Simulation summary

1. gaseous tin tetrafluoride (SnF4), Sn atom (bonded to 4 F), isolated molecule: r²SCAN+rVV10 bond length Sn-F 1.88 Å